Calculated properties

o-HfO$_2$ in Pca2$_1$, No. 29, Ta-for-Hf substitution (Ta$_{Hf}$), charge -1, spin 1, about C1 symmetry, nucleus: Hf with 7 O at 2.05 to 2.26 Å, 3.51 Å from the atom with the most spin | PBEsol on HSE06 geometries (remark: hardly checked against measurements for such a metal; the electron may be partly the host's own; the isotropic part lacks core polarization) | Hf-177 isotropic HFCC 5.51 MHz | dipolar ¹⁷⁷Hf hyperfine coupling constant T (A∥ = a$_{iso}$ + 2T) 0.22 MHz